Simulation summary

crystal  space group  system  theory  remark  result  lab value
Pt₂ZrLi  Fm-3m  pressure: 2 GPa  DFT-r2SCAN  -  lattice parameter a 6.359 Å; D_calc 12.61 g cm⁻³; nearest-neighbor distance averaged over all atoms 2.754 Å  -
Nb₂YLaO₈  C2  -  DFT-PBE  -  lattice parameter a 7.350 Å; lattice parameter b 11.39 Å; unit-cell edge length c 5.233 Å; D_calc 5.569 g cm⁻³; nearest-neighbor distance averaged over all atoms 1.970 Å; conventional-cell β 132.5 deg  -
ZrTi2Mo2N5  C2/m  -1% biaxial strain in the (001) plane  DFT-PBE  -  lattice parameter a 9.713 Å; lattice parameter b 4.276 Å; unit-cell edge length c 6.864 Å; D_calc 7.237 g cm⁻³; nearest-neighbor distance averaged over all atoms 2.081 Å; minimum first-shell distance around Mo 2.081 Å  -
Al₂GaInSb₄  Pmm2  pressure: 1 GPa  DFT-PBEsol  -  lattice parameter a 4.387 Å; lattice parameter b 8.791 Å; unit-cell edge length c 6.176 Å; D_calc 5.058 g cm⁻³; nearest-neighbor distance averaged over all atoms 2.659 Å; minimum first-shell distance around Sb 2.628 Å  -
rutile MnF2  P42/mnm  +3.6% biaxial strain in the (001) plane  DFT-PBEsol  not the ground state  lattice parameter a 5.068 Å; unit-cell edge length c 3.211 Å; D_calc 3.743 g cm⁻³; nearest-neighbor distance averaged over all atoms 2.129 Å; minimum first-shell distance around F 2.129 Å; longest F–neighbour distance in the first coordination sphere 2.185 Å  unstrained MnF2 (P42/mnm): density 3.98 g/cm³ (given as specific gravity); unstrained MnF2 (tetragonal, distorted rutile, P42/mnm): a = 4.873, c = 3.31 Å
RuSe₂ (ruthenium diselenide)  Pnnm  -  DFT-PBEsol  -  lattice parameter a 4.845 Å; lattice parameter b 5.938 Å; unit-cell edge length c 3.748 Å; D_calc 7.978 g cm⁻³; nearest-neighbor distance averaged over all atoms 2.440 Å; minimum first-shell distance around Ru 2.440 Å  RuSe2 (pyrite, Pa-3): density 8.25 g/cm³
Ta₃Hf₂V₃C₈  Pm  +1% (100) biaxial strain  DFT-PBE  -  lattice parameter a 6.243 Å; lattice parameter b 4.472 Å; unit-cell edge length c 7.063 Å; D_calc 10.84 g cm⁻³; nearest-neighbor distance averaged over all atoms 2.150 Å; minimum first-shell distance around C 2.048 Å  -
Mn₂Sc₃Si₃  Cmcm  -  DFT-PBE  -  lattice parameter a 3.907 Å; lattice parameter b 10.41 Å; unit-cell edge length c 12.94 Å  -
Sc2Ge2Se2S3  P3m1  +0.5% biaxial strain in the (0001) plane  rVV10  -  lattice parameter a 3.894 Å; unit-cell edge length c 15.57 Å; D_calc 3.975 g cm⁻³; nearest-neighbor distance averaged over all atoms 2.683 Å; minimum first-shell distance around Ge 2.745 Å; longest Ge–neighbour distance in the first coordination sphere 2.840 Å  -
AlGaIn₆N₈  Pm  pressure: 3 GPa  DFT-PBE  -  lattice parameter a 5.978 Å; lattice parameter b 3.451 Å; unit-cell edge length c 11.27 Å; D_calc 6.413 g cm⁻³; nearest-neighbor distance averaged over all atoms 2.064 Å; minimum first-shell distance around Ga 1.932 Å  -
L12 NbCo3  Pm-3m  at 7.5 GPa  DFT-PBEsol  -  lattice parameter a 3.551 Å; D_calc 10.01 g cm⁻³; nearest-neighbor distance averaged over all atoms 2.511 Å  -
CrMoO₆  Amm2  -1.5% (001) biaxial strain  DFT-r2SCAN  -  lattice parameter a 6.743 Å; lattice parameter b 5.701 Å; unit-cell edge length c 5.847 Å; D_calc 3.604 g cm⁻³; nearest-neighbor distance averaged over all atoms 1.682 Å; minimum first-shell distance around Cr 1.590 Å  -
AlB₅N₆  Cm  -  rev-vdW-DF2  -  lattice parameter a 4.514 Å; lattice parameter b 7.809 Å; unit-cell edge length c 6.106 Å; D_calc 2.636 g cm⁻³; nearest-neighbor distance averaged over all atoms 1.489 Å; conventional-cell β 105.0 deg  -
TiSiO₄ (titanium orthosilicate)  Cmmm  -  DFT-PBEsol  -  lattice parameter a 6.239 Å; lattice parameter b 6.294 Å; unit-cell edge length c 2.786 Å; D_calc 4.249 g cm⁻³; nearest-neighbor distance averaged over all atoms 1.826 Å; minimum first-shell distance around O 1.808 Å  -
ferroelectric lithium niobate  -  ε_[0001] = -0.8%, uniaxial  DFT-PBEsol  -  lattice parameter a 5.144 Å; unit-cell edge length c 13.70 Å; D_calc 4.691 g cm⁻³; nearest-neighbor distance averaged over all atoms 1.918 Å; minimum first-shell distance around Nb 1.885 Å; longest Nb–neighbour distance in the first coordination sphere 2.105 Å  unstrained LiNbO3 (trigonal, R3c): a = 5.148 Å (single crystal), density 4.64 g/cm³ (X-ray density)
V2GeO2  -  sheet  DFT-PBEsol  -  lattice parameter a 2.979 Å; nearest-neighbor distance averaged over all atoms 1.914 Å; out-of-plane distance between the outermost atoms 6.038 Å  -
TiMo3C4  C2/m  -  DFT-PBEsol  -  lattice parameter a 10.18 Å; lattice parameter b 3.034 Å; unit-cell edge length c 5.284 Å; D_calc 7.939 g cm⁻³; nearest-neighbor distance averaged over all atoms 2.138 Å; conventional-cell β 100.4 deg  -
rhombohedral bismuth  R-3m  -  DFT-PBEsol  -  lattice parameter a 4.525 Å; unit-cell edge length c 11.65 Å; D_calc 10.08 g cm⁻³; nearest-neighbor distance averaged over all atoms 3.080 Å  a = 4.533, c = 11.797 Å (A7), density 9.79 g/cm³ (trigonal, single crystal, 295 K)
Al₂Ga₂GeO₈  C2/m  ε_[010] = +1%, uniaxial  DFT-PBEsol  -  lattice parameter a 11.88 Å; lattice parameter b 2.984 Å; unit-cell edge length c 9.276 Å; D_calc 4.853 g cm⁻³; nearest-neighbor distance averaged over all atoms 1.847 Å; minimum first-shell distance around Ge 1.844 Å  -
Co₄Tb₁₃Mg₇  R3m  -  DFT-PBE  -  lattice parameter a 9.541 Å; unit-cell edge length c 23.24 Å  -
ordered Sn₀.₁Ge₀.₈Si₀.₁  Cm  +3% (001) biaxial strain  DFT-PBEsol  -  lattice parameter a 13.84 Å; lattice parameter b 4.181 Å; unit-cell edge length c 9.920 Å; D_calc 4.928 g cm⁻³; nearest-neighbor distance averaged over all atoms 2.476 Å; minimum first-shell distance around Sn 2.618 Å  -
Ba2RuNbO6  P4/mmm  -  DFT-PBE  -  lattice parameter a 4.099 Å; unit-cell edge length c 8.095 Å; D_calc 6.895 g cm⁻³; nearest-neighbor distance averaged over all atoms 2.173 Å  -
Pd₃Pt₅Si₈  Pm  pressure: 3 GPa  DFT-PBEsol  -  lattice parameter a 5.531 Å; lattice parameter b 3.542 Å; unit-cell edge length c 11.88 Å; D_calc 10.84 g cm⁻³; nearest-neighbor distance averaged over all atoms 2.419 Å; minimum first-shell distance around Pd 2.414 Å  -
Co₈WTaTi₂  R3m  +2% (0001) biaxial strain  DFT-PBE  -  lattice parameter a 4.795 Å; unit-cell edge length c 22.73 Å; D_calc 10.26 g cm⁻³; nearest-neighbor distance averaged over all atoms 2.464 Å; minimum first-shell distance around Ta 2.747 Å; longest Ta–neighbour distance in the first coordination sphere 2.958 Å  -